Task: estimate the r²SCAN result for YVPt6 (P4/mmm).
Answer: bulk modulus K 214 GPa

Task: estimate the r²SCAN result for LaAg2In2 (I4/mmm).
Answer: modulus of rigidity (G) 22.8 GPa, E-modulus 61.7 GPa, Poisson's ratio 0.35, crystallographic density Dx 7.94 g cm⁻³, bulk modulus −V(∂P/∂V) 70.1 GPa and A^U 0.65